DFT results

We ran B2GP-PLYP-D3(BJ)//ωB97X-D3(BJ) on the gas-phase dissociative ionization e⁻ + GeMe2I2 → GeMeI2⁺ + CH3 + 2 e⁻ (remark: not checked against measurements) and found that its Eth (thermochemical, 0 K) is 10.28 eV.
When the band of the bend of SiH bonded to three Si (2 modes per cell) at the reacting site after the step GeH4(g) → GeH3* + H* (at two bonded surface atoms (bare Si and bare Si)) on otherwise H-terminated Si(110) (slab model with a cell area of 1.3 nm²) is calculated with DFT (PBEsol) (remark: not checked against measurements; the product may have lower forms; rough, from few k-points), the IR intensity per cell summed over both in-plane directions is 530 km/mol.
When Re on Ru's site in RuAl (Pm-3m) is calculated with DFT (PBEsol) (remark: not checked against measurements; it's magnetic in only some functionals), the relative formation energy of Re (most stable site = 0) under extreme Ru-rich conditions, at which a native defect forms at no energy cost is 2.50 eV, the relative formation energy of Re (most stable site = 0) under extreme Al-rich conditions, at which a native defect forms at no energy cost is 0.22 eV and the E_f − E_f,min for Re sites at mid-range chemical potentials is 1.36 eV.
When an F atom (bonded to C) of intact adsorbed CF on pristine NiAl(110) (surface coverage 1.08 nm⁻²) is calculated with RPBE ΔSCF on r2SCAN+rVV10 geometries (remark: not checked against measurements; at best metastable, as a reacted form is lower), the BE(F 1s) + Φ(adsorbate-free surface) − BE(F 1s, F bonded to H in HF gas) is -4.79 eV.
When a Si dangling bond (backed by two O and one Si) near the interface of SiO2 on Si(110) (1.4 Å into the amorphous SiO2 from interface 1, total charge 0, reaction: Si-H + H′2 → Si-H′ + HH′) is calculated with r2SCAN+rVV10 + transition-state theory with a kT/h prefactor (remark: one path at one site in one model; the same calculation in HSE06 missed its lab check), the log₁₀ of the forward reaction rate (s⁻¹) including zero-point energy at 125 °C is -10.9, the log₁₀ of the forward reaction rate (s⁻¹) including zero-point energy at 400 °C is -0.9, the log10(k_reverse [s⁻¹]) at 125 °C, incl. ZPE is -17.2 and the log10(k_reverse [s⁻¹]) at 400 °C, incl. ZPE is -4.7.
When gaseous OsI (name: osmium monoiodide) is calculated with CCSD(T)//ωB97X-D3(BJ) (remark: not checked against measurements; includes a large, rough spin-orbit shift; not a one-electron transition, so may not be a spectrum's first strong band; probably a little low, as the bonds to iodine come out too short), the vertical electron affinity is 1.82 eV and the vertical photodetachment energy of the anion is 2.14 eV.
We ran HSE06 on r2SCAN geometries on 1/6[11-2](111) slip in BeTe (F-43m) (slip between the closely spaced atomic planes (glide set)) (remark: not checked against measurements) and found that its unstable stacking energy, atoms relaxed only perpendicular to the fault plane is 873 mJ/m² and its generalised stacking fault energy at complete slip, with relaxation restricted to the normal direction is 27.2 mJ/m².
We ran rev-vdW-DF2//r2SCAN+rVV10 on the etch step (*Ge)2(*GeH)GeH + H2O(g) → (*Ge)2GeH(OH) + *GeH2 (H2O breaking the Ge-Ge dimer bond) on hydrogen-passivated Ge(100)-2×1 surface with one hydrogen atom on each dimer atom (lateral cell size: 1.28 nm²) (remark: not checked against measurements) and found that its adsorption energy of the pre-reaction complex (negative if exothermic) is -0.16 eV and its E(product) − E(separated reactants) is 0.10 eV.
When w-GaN:La with La at 8.33% of cation sites ((0001) monodomain film, in-plane biaxial strain +2%, a single quasi-random Ga44La4N48 configuration) is calculated with DFT-LDA (remark: the same calculation in r2SCAN+rVV10 missed its lab check), the piezoelectric strain coefficient d33,f of a clamped thin film, normal to the film plane is 3.96 pm/V.
We ran rev-vdW-DF2 on the dissociation of adsorbed CH3OH to adsorbed CH3 and OH on the Rh(111) surface with CO preadsorbed at a coverage of 6.0 nm⁻² (periodic surface cell of 1.01 square nanometres) and found that its dTS(C-O), breaking bond is 2.07 Å, its TS imaginary mode frequency with a frozen slab (absolute value) is 402 cm-1, its net Bader charge on the adsorbate in the activated complex is -0.10 e and its ZPE difference between transition state and initial state is -0.17 eV.
When a Ga atom (bonded to 6 O at 1.89 to 2.30 Å; 2.2 Å into the amorphous InGa3Zn2O8 from the interface) in a stack of amorphous HfO2 on amorphous InGa3Zn2O8 is calculated with r2SCAN ΔSCF on HSE06 geometries (remark: atoms' shifts narrowly missed their lab check; one small model of the interface), the Ga 2p binding energy shift relative to the average inside the amorphous InGa3Zn2O8 is -0.26 eV.
We ran optB88-vdW//PBE0-D3(BJ) on the gas-phase reaction CHCOH → CHCO + H and found that its ΔH_298K of reaction is 269.1 kJ mol⁻¹.